Calculated properties

Q: What does rev-vdW-DF2//r²SCAN+rVV10 give for the reaction O-Ta(NMe2)4* + H2O + H2O → O-Ta(NMe2)3(OH)* + HNMe2 + H2O (co-reactant's ligand exchange; following O-H* + Ta(NMe2)5 → O-Ta(NMe2)4* + HNMe2; the grafted Ta is bonded to one O of the surface) on α-cristobalite SiO2(101) with 4.9 single silanols per nm² (1.63 nm² cell) (remark: not checked against measurements)?
A: The co-adsorption energy, both molecules, before reaction (negative = bound) is -1.15 eV, the net energy change from isolated reactants to isolated products is -0.37 eV, the energy of reaction ΔEr at the most favourable site studied (reactants and products both separated) is -0.61 eV, the energy change on going from infinitely separated reactants to surface-bound products, before any desorb is -1.62 eV and the ΔE_des of both gas products is 1.25 eV.

Q: What does a mean-field microkinetic model on rev-vdW-DF2 (worse than guessing on published processes) give for thermal ALD of tungsten films on W(110) from WOF4, with Si2H6 as the second reactant (doses: 10 Pa for 2 s then 100 Pa for 10 s, with 5 s purges) (remark: this model missed its lab check; some by-products' volatility is assumed; saturation is unsure, as dense layers rebuild the surface; no growth of W, with solid WSi2 favoured; that may be false, as this functional puts deposition too far uphill; the outcome rests on a by-product's vapour pressure, which is very unsure; the cycles swing, perhaps falsely, and their mean is taken)?
A: The net growth per cycle (GPC) of W at 100 °C is 0.084 atoms/nm².

Task: estimate the r²SCAN+rVV10 result for the reaction Si-O + CH3OH → Si-OCH3 + H-O of one molecule with one Si-O bond in HfSiO4 in the amorphous state (at one 1.59 Å bond picked for a low product, with the attacked Si bonded to 4 O, and the leaving O to 1 Si and 1 Hf at an angle of 103° to the bond, with the molecule beside it, before it reacts) (remark: a learned potential made the glass; other bonds change too).
Answer: r(Si_attacked–O_leaving) 1.59 Å, Si–O distance (attacked atom to the molecule's O) 3.45 Å, distance between the attacking molecule's oxygen and the transferring hydrogen 0.98 Å and interatomic distance between the departing O and the migrating H 3.14 Å

Task: estimate the r²SCAN ΔSCF on r²SCAN+rVV10 geometries result for a surface Cu atom (bonded to 8 Cu, and to C and In of the adsorbate; 0.2 Å above the adsorbate-free surface's top heavy atom; one of 2 alike) beside reacted InMe3 (split into CH3In (on Cu) and 2 × CH3 (on Cu)) on bare (100)-oriented copper surface (θ = 0.99 nm⁻²) (remark: its lab check passed, but had no case like this; other products may be lower).
Answer: Cu 2p3/2 binding energy (referenced to the Fermi level, calibrated to one measured line) 932.77 eV, Cu 2p3/2 relative binding energy (substrate line set to zero) -0.03 eV, Cu 2p3/2 BE shift from the substrate line (initial-state part only) -0.01 eV and final-state contribution to the Cu 2p3/2 core-level shift relative to the substrate peak -0.02 eV

Task: estimate the DD-PBE0 on HSE06 geometries result for the Li(i)-C(O) complex in monoclinic HfO2 (charge 0, spin 1/2, on the O site with 4 Hf at a mean 2.20 Å, about C1 symmetry, nucleus: O with 4 Hf at 2.12 to 2.28 Å, 2.72 Å from the atom with the most spin).
Answer: isotropic part of the ¹⁷O hyperfine tensor -12.2 MHz, electron–nuclear dipolar coupling constant T for ¹⁷O (A∥ = A_iso + 2T) -3.95 MHz, ¹⁷O NQCC 0.71 MHz and Voronoi atomic spin population ρ 0.025 electrons

Q: What does LAK on r²SCAN geometries give for an In atom (bonded to 5 O; to 6 O without the defect; 2.88 Å from the defect) at interstitial H (charge -1; as H on metal; nearest metals In at 1.9 Å, In at 2.1 Å, In at 2.9 Å, In at 3.3 Å and In at 3.4 Å) in In2O3 in the amorphous state (remark: such values missed their lab check, which had only other elements; a learned potential made the glass; usually not the lowest form at this charge)?
A: The QCC C_Q for In-115 is -180 MHz.

Q: What does HSE06 at r²SCAN's lattice give for the H(i)-H(i) complex in α-quartz GeO2 (space group P3121) (charge 0, C2 symmetry, local vibrational mode: the highest of 5, mainly a stretch of H-H)?
A: The ω_harm is 4461 cm-1.

Q: What does HSE06 ΔSCF on r²SCAN geometries give for a Zn atom (with a share of the trapped electrons; neighbours O at 1.97, 2.09 and 2.12 Å; nearest metal In at 2.55 Å; 4.7 Å from the defect) at interstitial H (charge -1; as a hydroxyl; nearest metals In at 2.6 Å, Zn at 2.7 Å, In at 2.7 Å, Zn at 2.9 Å and Zn at 2.9 Å) in amorphous indium zinc oxide with an atomic In:Zn ratio of 1:3 (remark: not checked against measurements; a learned potential made the glass; it may ionize in a larger cell; metals trap two of the electrons, and in HSE06 such forms are almost never as stable as charge +1; includes a lasting rearrangement of the glass; without the cell's charged background, about 0.2 eV higher per unit of positive charge)?
A: The core-electron binding energy shift ΔCEBE of Zn 2p from the Zn mean in the defect-free film is 0.25 eV.

Q: What does r²SCAN ΔSCF on r²SCAN+rVV10 geometries give for an F atom (bonded to Cl; accepting an H bond from O) of intact adsorbed ClF3 on hydroxylated wurtzite ZnO(0001) with a bridging OH density of 5.6 × 10¹⁴ cm⁻² (θ = 0.92 nm⁻²) (remark: its lab check passed, but had no case like this; the slab has an unscreened polarization field; partly dissociated, with a bond stretched by over 18%; the slab's own field lowers the top's lines by roughly 0.2 eV against the substrate's; at best metastable, as a reacted form is lower; a bond of the surface opens; less sure, as electrons probably drifted into a level that the hole pulls down)?
A: The F 1s core ionization energy (relative to the vacuum level of the surface with no adsorbate, calibrated using one experimental peak) is 686.54 eV.

Q: What does HSE06 on r²SCAN geometries give for an O atom (bonded to 2 In and 2 Zn; 3.52 Å from the defect) at interstitial H (charge -1; as H on metal; nearest metals Zn at 1.7 Å, In at 1.9 Å, Zn at 2.9 Å, Zn at 3.3 Å and Zn at 3.4 Å) in amorphous indium zinc oxide with an atomic In:Zn ratio of 1:1 (remark: such values missed their lab check; a learned potential made the glass; usually not the lowest form at this charge; includes a lasting rearrangement of the glass)?
A: The ¹⁷O quadrupole coupling constant (C_Q) is -3.76 MHz.

Q: What does LAK on r²SCAN geometries give for an In atom (neighbours O at 2.12, 2.13, 2.13 and 2.15 Å; H at 1.95 Å; nearest metal In at 3.33 Å; 1.95 Å from the defect) at an O vacancy holding one H (charge +1; as H on metal; the missing O was bonded to 4 In; nearest metals In at 2.1 Å, In at 2.1 Å, In at 2.5 Å, In at 2.9 Å and Zn at 3.7 Å) in In-Ga-Zn oxide (amorphous, 10:1:1 metal atomic ratio) (remark: such values missed their lab check, which had only other elements; a learned potential made the glass)?
A: The QCC C_Q for In-115 is 239 MHz and the ηQ is 0.57.

Q: What does optB88-vdW//rev-vdW-DF2 give for HCOOH* → CHOH* + O* on Ru(0001) with 1.3 chd per nm² (1.59 nm² cell, chd: 1,3-cyclohexadiene) (remark: the same calculation in rev-vdW-DF2 missed its lab check on clean surfaces' barriers; an adsorbed state may be short-lived; the search may have missed a lower arrangement of the layer)?
A: The reverse activation energy relative to the separately adsorbed products is 1.23 eV.

Task: estimate the r²SCAN+rVV10 result for the reaction Nb-O + NH3 → Nb-NH2 + H-O of one molecule with one Nb-O bond in Nb2O5 in the amorphous state (product state at one 3.39 Å bond chosen for a low-energy transition state, attacked Nb bonded to 5 O, leaving O bonded to 2 Nb at 113° and 134° to that bond) (remark: a learned potential made the glass; other bonds change too; the attacked bond doesn't fully break).
Answer: r(Nb_attacked–O_leaving) 3.37 Å, Nb–N distance (attacked atom to the molecule's N) 2.20 Å, distance between the attacking molecule's nitrogen and the transferring hydrogen 2.64 Å and interatomic distance between the departing O and the migrating H 0.98 Å

Task: estimate the HSE06 ΔSCF on r²SCAN geometries result for B on Be's site next to interstitial H in wurtzite BeO (space group P63mc) (charge 0, atom: O with 3 Be at 1.57 Å, 2.4 Å from the defect) (remark: such values missed their lab check).
Answer: O 1s BE shift vs. pristine crystal -1.43 eV

Task: estimate the harmonic transition-state theory on RPBE//rev-vdW-DF2 result for the reaction WO2F2* → WO2F* + F* on Si-terminated tetragonal WSi2(112) precovered with 4.8 O per nm² (1.24 nm² cell) (remark: the surface itself rearranges; the barrier may be too high, as the path starts above the reactants' lowest state; the saddle has no imaginary mode on a rigid slab).
Answer: log10 kf(200 °C) in s⁻¹ 6.9, log10 kf(300 °C) in s⁻¹ 8.0, log10 kf(400 °C) in s⁻¹ 8.7 and log10 kb (s⁻¹ per site, unit coverages) at 300 °C 4.3

Task: estimate the one-shot HSE06 on r²SCAN+rVV10 orbitals and geometries result for a free-standing (011) slab of polar orthorhombic (Pca21) ZrO2 with 12 cation layers (c-axis polarization, 38 Å² cell, 3 H2O added to each surface, 1 H⁺ relocated from the positively poled to the negatively poled surface) (remark: not checked against measurements; some molecules are loosely bound and turn easily; sensitive to the arrangement of H; the k-mesh can miss a band edge).
Answer: EA of the positively polarized surface 1.20 eV and electron affinity (negative polarization face) 1.77 eV

Q: What does GGA-PBEsol give for Hf0.5Zr0.5O2 (polar orthorhombic, No. 29) doped with Y and P on 3.12% and 3.12% of the cation sites respectively (mechanically free, single Hf15Zr15YPO64 SQS, monodomain, long axis as 1, polarization as 3, sign of P taken from the fluorite reference) (remark: not checked against measurements)?
A: The C44 is 80 GPa, the C55 is 76 GPa and the C66 is 111 GPa.

Q: What does RPBE//rev-vdW-DF2 give for Ir(cyclo[C(CH2)CHCHCHCH])(1,3-chd) on the Ir(100) surface (chd: 1,3-cyclohexadiene) (remark: the same calculation in rev-vdW-DF2 missed its lab check; an adsorbate's ring lies on the surface, and has nearly left its metal)?
A: The energy of formation from Ir(s), CH4(g) and H2(g) is 12.67 eV.

Q: What does PBEsol on HSE06 geometries give for Mg on Si's site next to Ti on Si's site in 4H-SiC (space group P63mc) (4H polytype, charge -1, spin 1/2, on the quasi-cubic site of Si and the quasi-cubic site of Si, about C1 symmetry, nucleus: Ti with 4 C at 1.92 to 2.03 Å, part of the defect, 4.97 Å from the atom with the most spin) (remark: transition-metal guests' couplings missed their lab check; much of the isotropic part may be the PAW potential's error; the orbital term is left out, and may be large)?
A: The isotropic hyperfine parameter a for ⁴⁷Ti is 1.23 MHz.

Q: What does r²SCAN-D4/SMD//B3LYP-D4 give for the H3PO4-promoted aqueous-phase hydrolysis of the Si-N linkage in the SiF3-NHCH3 cluster representing SiCN (plus 3 explicit H2O, etchant conc. 1 M, proceeding associatively) (remark: this method missed its lab check; the change with temperature is unreliable; ωB97M-V's Si-N barriers are far below those from measured etch rates)?
A: The log₁₀(k_TST/s⁻¹) per bond (80 °C, [etchant] = 1 M) is 5.1 and the log₁₀(k_TST/s⁻¹) per bond (160 °C, [etchant] = 1 M) is 7.0.

Task: estimate the PW6B95-D3(BJ)//ωB97X-D3(BJ) result for the gas-phase conversion of Sc(NH2)Br2 to Sc(NH2)2Br via protonolysis by NH3 with release of HBr (remark: the same calculation in ωB97M-V missed its lab check on transition metals' reaction enthalpies).
Answer: ΔrH(298 K) 110.2 kJ mol⁻¹

Q: What does LAK on r²SCAN geometries give for a Ga atom (bonded to 4 O; 2.73 Å from the defect) at interstitial H (charge -1; as a hydroxyl; nearest metals Ga at 2.4 Å, Ga at 2.6 Å, In at 2.6 Å, Ga at 2.7 Å and In at 3.0 Å) in amorphous In-Ga oxide (In:Ga = 1:2) (remark: such values missed their lab check; a learned potential made the glass; metals trap two of the electrons, and in HSE06 such forms are almost never as stable as charge +1)?
A: The ⁷¹Ga C_Q is 12.0 MHz.

Task: estimate the HISS result for V_O near the SiO2/polar-face 4H-SiC interface (model 3) (1.1 Å into the amorphous SiO2 from interface 1, the Si face, (0001), of 4H-SiC against SiO2, at a site bonded to 2 Si, Fermi level at the VBM of 4H-SiC, against O2 molecules) (remark: one site in one model; not checked against measurements).
Answer: formation energy for a defect charge of +2 4.47 eV, formation energy for a defect charge of +1 5.52 eV, formation energy for a defect charge of 0 6.51 eV and formation energy for a defect charge of -1 10.47 eV

Task: estimate the rev-vdW-DF2 result for H abstraction from NH3* forming NH2* and H* on Mo(110) functionalized with 1.7 acac per nm² (1.75 nm² cell, acac: acetylacetonate) (remark: this method missed its lab check on clean surfaces' barriers; the search may have missed a lower arrangement of the layer; the clean surface's cell may differ in width).
Answer: change in apparent activation energy relative to the clean surface, both measured from the gas phase 0.12 eV

Q: What does HSE06//r²SCAN+rVV10 give for the reaction O(surface) + 2 HBr(g) → 2 Br(surface) + H2O(g) on (111)-oriented bixbyite Y2O3 with 4.6 oxygen atoms per nm² of its clean surface exchanged for bromine at 2 Br per O (lateral cell area of 1.94 nm²) (remark: not checked against measurements; a rebuilt layer, which a real surface needn't reach)?
A: The average reaction energy from zero to this coverage is -2.24 eV and the ΔEr averaged over the coverage interval starting at 3.1 nm⁻² and ending at this coverage is -1.02 eV.

Q: What does r²SCAN with a full core hole give for an O atom (of a hydroxyl; neighbours Zn at 1.99 Å (which has 4 O), Zn at 2.00 Å (4 O), Zn at 2.08 Å (4 O); H at 0.977 Å; 0.98 Å from the defect) at interstitial H (charge +1; as a hydroxyl; nearest metals Zn at 2.5 Å, Zn at 2.5 Å, Zn at 2.5 Å, Zn at 2.6 Å and Zn at 2.7 Å) in amorphous indium zinc oxide with an atomic In:Zn ratio of 1:5 (spectrum broadened by 1 eV, photon energies calibrated using the experimental ZnO peak) (remark: not checked against measurements; a learned potential made the glass)?
A: The cross section at the 1st of 4 maxima in the O K-edge NEXAFS spectrum is 1.14 Mb, the O K-edge XAS peak cross-section (peak 2 of 4) is 1.18 Mb, the oxygen K-edge X-ray absorption cross section at peak 3 of 4 is 0.51 Mb and the absolute height of the 4th of 4 oxygen K-edge XAS peaks is 0.37 Mb.

Task: estimate the binary-encounter-Bethe (BEB) theory on G0W0 levels//ωB97X-D3(BJ) result for gaseous BCl(OtBu) (name: (tert-butoxo)chloroboron) (remark: not checked against measurements).
Answer: k_ion (Maxwellian electrons, kBT = 2 eV) 3.8e-16 m³/s, k_ion (Maxwellian electrons, kBT = 3 eV) 3.1e-15 m³/s, k_ion (Maxwellian electrons, kBT = 5 eV) 2.1e-14 m³/s and k_ion (Maxwellian electrons, kBT = 10 eV) 1.2e-13 m³/s

Task: estimate the GGA-PBEsol result for wurtzite AlN with Mg on 16.7% of the cation sites and Hf on 16.7% of the cation sites ((0001) film at -2% biaxial strain, one quasi-random Al32Mg8Hf8N48 cell, uniform polarization reversal through the layered hexagonal structure) (remark: the same calculation in r2SCAN+rVV10 missed its lab check; real films switch at far lower fields).
Answer: forward intrinsic coercive field (maximum-slope estimate from the switching path) 30.2 MV/cm and intrinsic coercive field from max. dE/dP along the path, backward switching 29.8 MV/cm

Task: estimate the rev-vdW-DF2 result for one Bi atom adsorbed on the bare (0001) surface of α-Al2O3 (remark: the same calculation in r2SCAN+rVV10 missed its lab check on metal adatoms).
Answer: adatom adsorption energy, E_ads = E(slab+atom) − E(slab) − E(atom) -1.104 eV

Task: estimate the G0W0@ωB97X-D3(BJ)//ωB97X-D3(BJ) result for gaseous SeBr(NH2) (name: amidobromoselenium).
Answer: electron binding energy of occupied level 1, numbered downward from the highest with degenerate levels taken together 9.0 eV, electron binding energy of occupied level 2, numbered downward from the highest with degenerate levels taken together 10.5 eV, electron binding energy of occupied level 3, numbered downward from the highest with degenerate levels taken together 11.0 eV, electron binding energy of occupied level 4, numbered downward from the highest with degenerate levels taken together 11.4 eV, electron binding energy of occupied level 5, numbered downward from the highest with degenerate levels taken together 13.0 eV and electron binding energy of occupied level 6, numbered downward from the highest with degenerate levels taken together 15.2 eV

Task: estimate the r²SCAN+rVV10 result for a slab of hexagonal wurtzite Al0.86B0.14N(0001) in contact on both sides with the (0001) surface of short-circuited ruthenium electrodes (8 cation monolayers, zigzag-chain minority-cation order, hcp Ru epitaxially strained to the film, single-domain state) (remark: this method missed its lab check; an interface reacted; includes any change in the interface's bonding).
Answer: switching-induced shift of the electron injection barrier (P away from minus toward the electrode) -0.65 eV and effective interfacial screening length -0.020 Å

Task: estimate the harmonic transition-state theory on rev-vdW-DF2 result for the dissociation of adsorbed SiH2I2 into adsorbed SiHI2 and H on the O-covered, Si-terminated Mo3Si(110) surface (17.0 O nm⁻²) (simulation cell of 1.35 nm² in the surface plane) (remark: this method missed its lab check on clean surfaces' barriers; the surface itself rearranges; the layer rearranges into a lower form than its reference; it may split as it lands; the layer has a lower arrangement that the search missed; the barrier may be too high, as the path starts above the reactants' lowest state; the saddle has no imaginary mode on a rigid slab; counts from the reactant's rearranged layer; the top may be too high, as its layer is in a higher form than the reactant's; the search may have missed a lower arrangement of the layer; may include a further rebuilding of the surface; the saddle is mainly another motion than the bond's breaking).
Answer: log10 kf(200 °C) in s⁻¹ -1.9, log10 kf(300 °C) in s⁻¹ 0.6 and log10 kf(400 °C) in s⁻¹ 2.3